r2SCAN+rVV10 shifted to the HSE06 gap predicts that triclinic C$_{38}$H$_8$F$_{20}$Mo$_2$N$_2$O$_8$ (P$\bar{1}$, no. 2) has a long-wavelength limit of the optical refractive index n$_∞$ of 1.92, an optical permittivity ε$_{opt}$ of 3.70, an index of refraction at 589 nm of 2.32, a Δn(λ → ∞) of 0.369, a double refraction for 589 nm light of 0.989 and a direct optical absorption onset E$_{onset}$ at 1 μm⁻¹ of 1.96 eV. r2SCAN+rVV10 shifted to the HSE06 gap gives monoclinic C$_6$H$_4$O$_2$NI (P2$_1$, no. 4) a long-wavelength limit of the optical refractive index n$_∞$ of 1.90, an optical permittivity ε$_{opt}$ of 3.62, an index of refraction at 589 nm of 1.98, a Δn(λ → ∞) of 0.322, a double refraction for 589 nm light of 0.352 and an Abbe coefficient of 14. r2SCAN+rVV10 shifted to the HSE06 gap predicts that monoclinic Cs$_2$GeTeS$_2$ (C2/m, no. 12) has a long-wavelength limit of the optical refractive index n$_∞$ of 2.08, an optical permittivity ε$_{opt}$ of 4.33, an index of refraction at 589 nm of 2.20, a Δn(λ → ∞) of 0.260, a double refraction for 589 nm light of 0.362 and a direct optical absorption onset E$_{onset}$ at 1 μm⁻¹ of 2.86 eV. r2SCAN+rVV10 shifted to the HSE06 gap gives orthorhombic Cs$_2$PdSeS (Imm2, no. 44) a long-wavelength limit of the optical refractive index n$_∞$ of 2.35, an optical permittivity ε$_{opt}$ of 5.54, an index of refraction at 589 nm of 2.58, a Δn(λ → ∞) of 0.587, a double refraction for 589 nm light of 0.871 and a direct optical absorption onset E$_{onset}$ at 1 μm⁻¹ of 2.72 eV. r2SCAN shifted to the HSE06 gap predicts that monoclinic LaMoO$_5$ (P2$_1$/c, no. 14) has a long-wavelength limit of the optical refractive index n$_∞$ of 1.95, an optical permittivity ε$_{opt}$ of 3.79, an index of refraction at 589 nm of 1.99, a Δn(λ → ∞) of 0.028, a double refraction for 589 nm light of 0.028 and an Abbe coefficient of 29. r2SCAN+rVV10 shifted to the HSE06 gap predicts that rhombohedral Li$_4$PmTm$_3$Te$_8$ (R$\bar{3}$m, no. 166) has a long-wavelength limit of the optical refractive index n$_∞$ of 2.77, an optical permittivity ε$_{opt}$ of 7.69, an index of refraction at 589 nm of 3.16, a Δn(λ → ∞) of 0.139, a double refraction for 589 nm light of 0.277 and a direct optical absorption onset E$_{onset}$ at 1 μm⁻¹ of 2.71 eV. r2SCAN+rVV10 shifted to the HSE06 gap gives Ba3B2Se6 (C2/m) a long-wavelength limit of the optical refractive index n$_∞$ of 2.28, an optical permittivity ε$_{opt}$ of 5.20, an index of refraction at 589 nm of 2.43, a Δn(λ → ∞) of 0.288, a double refraction for 589 nm light of 0.386 and a direct optical absorption onset E$_{onset}$ at 1 μm⁻¹ of 2.70 eV. r2SCAN shifted to the HSE06 gap predicts that NaCeVO5 (C2/c) has a long-wavelength limit of the optical refractive index n$_∞$ of 1.96, an optical permittivity ε$_{opt}$ of 3.84, an index of refraction at 589 nm of 2.02, a Δn(λ → ∞) of 0.156, a double refraction for 589 nm light of 0.174 and an Abbe coefficient of 22. r2SCAN+U shifted to the HSE06 gap gives Ba4Co6F19 (C2) a long-wavelength limit of the optical refractive index n$_∞$ of 1.63, an optical permittivity ε$_{opt}$ of 2.65, an index of refraction at 589 nm of 2.37, a Δn(λ → ∞) of 0.180, a double refraction for 589 nm light of 2.336 and a direct optical absorption onset E$_{onset}$ at 1 μm⁻¹ of 2.09 eV. r2SCAN+rVV10 shifted to the HSE06 gap gives trigonal PdRe$_2$O$_8$ (P$\bar{3}$, no. 147) a long-wavelength limit of the optical refractive index n$_∞$ of 2.04, an optical permittivity ε$_{opt}$ of 4.17, an index of refraction at 589 nm of 2.11, a Δn(λ → ∞) of 0.012, a double refraction for 589 nm light of 0.031 and an Abbe coefficient of 19. r2SCAN+rVV10 shifted to the HSE06 gap predicts that rhombohedral AgGeCl$_3$ (R3c, no. 161) has a long-wavelength limit of the optical refractive index n$_∞$ of 1.99, an optical permittivity ε$_{opt}$ of 3.96, an index of refraction at 589 nm of 2.06, a Δn(λ → ∞) of 0.049, a double refraction for 589 nm light of 0.059 and an Abbe coefficient of 20. r2SCAN+rVV10 shifted to the HSE06 gap predicts that CsK2LaBr6 (R3) has a long-wavelength limit of the optical refractive index n$_∞$ of 1.63, an optical permittivity ε$_{opt}$ of 2.67, an index of refraction at 589 nm of 1.66, a Δn(λ → ∞) of 0.001, a double refraction for 589 nm light of 0.001 and an Abbe coefficient of 37. r2SCAN shifted to the HSE06 gap gives tetragonal K$_5$Nb(CN)$_8$ (I$\bar{4}$, no. 82) a long-wavelength limit of the optical refractive index n$_∞$ of 1.80, an optical permittivity ε$_{opt}$ of 3.25, an index of refraction at 589 nm of 1.88, a Δn(λ → ∞) of 0.044, a double refraction for 589 nm light of 0.077 and a direct optical absorption onset E$_{onset}$ at 1 μm⁻¹ of 2.93 eV. r2SCAN shifted to the HSE06 gap predicts that monoclinic lanthanum scandium borate (C2/c, no. 15) has a long-wavelength limit of the optical refractive index n$_∞$ of 1.80, an optical permittivity ε$_{opt}$ of 3.22, an index of refraction at 589 nm of 1.82, a Δn(λ → ∞) of 0.071, a double refraction for 589 nm light of 0.074 and an Abbe coefficient of 53. As measured, LaSc3(BO3)4 (phase not stated) has a refractive index of 1.828 (single crystal, at 1000 nm, along x). r2SCAN shifted to the HSE06 gap predicts that Ag3PS3 (C2/c) has a long-wavelength limit of the optical refractive index n$_∞$ of 2.57, an optical permittivity ε$_{opt}$ of 6.62, an index of refraction at 589 nm of 2.77, a Δn(λ → ∞) of 0.034, a double refraction for 589 nm light of 0.058 and a direct optical absorption onset E$_{onset}$ at 1 μm⁻¹ of 2.86 eV. r2SCAN+U shifted to the HSE06 gap predicts that trigonal RaFeTeO$_6$ (P312, no. 149) has a long-wavelength limit of the optical refractive index n$_∞$ of 2.16, an optical permittivity ε$_{opt}$ of 4.68, an index of refraction at 589 nm of 2.03, a Δn(λ → ∞) of 0.346, a double refraction for 589 nm light of 1.166 and a direct optical absorption onset E$_{onset}$ at 1 μm⁻¹ of 1.52 eV. r2SCAN shifted to the HSE06 gap predicts that tetragonal YAuOSe (P4/nmm, no. 129) has a long-wavelength limit of the optical refractive index n$_∞$ of 2.91, an optical permittivity ε$_{opt}$ of 8.49, an index of refraction at 589 nm of 3.34, a Δn(λ → ∞) of 0.132, a double refraction for 589 nm light of 0.320 and a direct optical absorption onset E$_{onset}$ at 1 μm⁻¹ of 1.34 eV. r2SCAN+U shifted to the HSE06 gap gives FeF3 (Pm-3m) a long-wavelength limit of the optical refractive index n$_∞$ of 1.53, an optical permittivity ε$_{opt}$ of 2.35, an index of refraction at 589 nm of 1.56, an Abbe coefficient of 32, a direct optical absorption onset E$_{onset}$ at 1 μm⁻¹ of 5.58 eV and a theoretical offset of the absorption onset above the band gap of 0.00 eV. Experimentally, FeF3 (rhombohedral, R-3c) has a refractive index of 1.54 (single crystal, at 525 nm). r2SCAN+rVV10 shifted to the HSE06 gap predicts that monoclinic C$_{12}$H$_8$N$_2$O$_7$S (Cc, no. 9) has a long-wavelength limit of the optical refractive index n$_∞$ of 1.81, an optical permittivity ε$_{opt}$ of 3.27, an index of refraction at 589 nm of 1.87, a Δn(λ → ∞) of 0.212, a double refraction for 589 nm light of 0.232 and an Abbe coefficient of 16. r2SCAN+rVV10 shifted to the HSE06 gap predicts that triclinic NaAuSiH$_6$ (P1, no. 1) has a long-wavelength limit of the optical refractive index n$_∞$ of 1.81, an optical permittivity ε$_{opt}$ of 3.28, an index of refraction at 589 nm of 1.87, a Δn(λ → ∞) of 0.065, a double refraction for 589 nm light of 0.089 and an Abbe coefficient of 19. r2SCAN+rVV10 shifted to the HSE06 gap predicts that trigonal AcPdBr (P$\bar{3}$m1, no. 164) has a long-wavelength limit of the optical refractive index n$_∞$ of 4.02, an optical permittivity ε$_{opt}$ of 16.1, an index of refraction at 589 nm of 2.48, a Δn(λ → ∞) of 1.577, a double refraction for 589 nm light of 0.070 and a direct optical absorption onset E$_{onset}$ at 1 μm⁻¹ of 0.81 eV. r2SCAN shifted to the HSE06 gap predicts that monoclinic MgV$_2$Ir$_3$Sb$_3$ (Cc, no. 9) has a long-wavelength limit of the optical refractive index n$_∞$ of 4.20, an optical permittivity ε$_{opt}$ of 17.7, an index of refraction at 589 nm of 5.59, a Δn(λ → ∞) of 0.039, a double refraction for 589 nm light of 0.306 and a direct optical absorption onset E$_{onset}$ at 1 μm⁻¹ of 1.45 eV. r2SCAN shifted to the HSE06 gap gives monoclinic Sr$_2$InRuO$_6$ (C2/m, no. 12) a long-wavelength limit of the optical refractive index n$_∞$ of 2.26, an optical permittivity ε$_{opt}$ of 5.11, an index of refraction at 589 nm of 2.41, a Δn(λ → ∞) of 0.019, a double refraction for 589 nm light of 0.039 and a direct optical absorption onset E$_{onset}$ at 1 μm⁻¹ of 2.74 eV. r2SCAN shifted to the HSE06 gap predicts that triclinic P$_2$TeO$_7$ (P$\bar{1}$, no. 2) has a long-wavelength limit of the optical refractive index n$_∞$ of 1.76, an optical permittivity ε$_{opt}$ of 3.11, an index of refraction at 589 nm of 1.79, a Δn(λ → ∞) of 0.129, a double refraction for 589 nm light of 0.140 and an Abbe coefficient of 39. r2SCAN shifted to the HSE06 gap predicts that monoclinic PtRhF$_6$ (C2, no. 5) has a long-wavelength limit of the optical refractive index n$_∞$ of 2.17, an optical permittivity ε$_{opt}$ of 4.69, an index of refraction at 589 nm of 2.46, a Δn(λ → ∞) of 0.283, a double refraction for 589 nm light of 0.590 and a direct optical absorption onset E$_{onset}$ at 1 μm⁻¹ of 2.41 eV. r2SCAN shifted to the HSE06 gap gives trigonal potassium pentavanadate (K$_3$V$_5$O$_{14}$) (P31m, no. 157) a long-wavelength limit of the optical refractive index n$_∞$ of 2.04, an optical permittivity ε$_{opt}$ of 4.17, an index of refraction at 589 nm of 2.14, a Δn(λ → ∞) of 0.099, a double refraction for 589 nm light of 0.166 and an Abbe coefficient of 13. r2SCAN+rVV10 shifted to the HSE06 gap gives KSr2LaTe4 (P2/m) a long-wavelength limit of the optical refractive index n$_∞$ of 2.44, an optical permittivity ε$_{opt}$ of 5.98, an index of refraction at 589 nm of 2.73, a Δn(λ → ∞) of 0.101, a double refraction for 589 nm light of 0.164 and a direct optical absorption onset E$_{onset}$ at 1 μm⁻¹ of 2.65 eV. r2SCAN+rVV10 shifted to the HSE06 gap predicts that monoclinic C$_2$H$_7$N$_3$S (P2$_1$/c, no. 14) has a long-wavelength limit of the optical refractive index n$_∞$ of 1.78, an optical permittivity ε$_{opt}$ of 3.15, an index of refraction at 589 nm of 1.81, a Δn(λ → ∞) of 0.233, a double refraction for 589 nm light of 0.259 and an Abbe coefficient of 29. r2SCAN+U shifted to the HSE06 gap gives tetragonal LuMnF$_6$ (I4/mmm, no. 139) a long-wavelength limit of the optical refractive index n$_∞$ of 1.45, an optical permittivity ε$_{opt}$ of 2.11, an index of refraction at 589 nm of 1.47, a Δn(λ → ∞) of 0.064, a double refraction for 589 nm light of 0.076 and an Abbe coefficient of 36. r2SCAN+rVV10 shifted to the HSE06 gap predicts that tetragonal CsRb$_2$CdCl$_5$ (I4/mcm, no. 140) has a long-wavelength limit of the optical refractive index n$_∞$ of 1.65, an optical permittivity ε$_{opt}$ of 2.72, an index of refraction at 589 nm of 1.67, a Δn(λ → ∞) of 0.013, a double refraction for 589 nm light of 0.014 and an Abbe coefficient of 44. r2SCAN+rVV10 shifted to the HSE06 gap predicts that orthorhombic Fe$_3$Te$_2$Se (Cmm2, no. 35) has a long-wavelength limit of the optical refractive index n$_∞$ of 3.30, an optical permittivity ε$_{opt}$ of 10.9, an index of refraction at 589 nm of 4.61, a Δn(λ → ∞) of 0.717, a double refraction for 589 nm light of 2.442 and a direct optical absorption onset E$_{onset}$ at 1 μm⁻¹ of 1.37 eV. r2SCAN+U shifted to the HSE06 gap predicts that NaLi2MnO4 (Pmn21) has a long-wavelength limit of the optical refractive index n$_∞$ of 1.87, an optical permittivity ε$_{opt}$ of 3.49, an index of refraction at 589 nm of 1.93, a Δn(λ → ∞) of 0.010, a double refraction for 589 nm light of 0.013 and an Abbe coefficient of 19.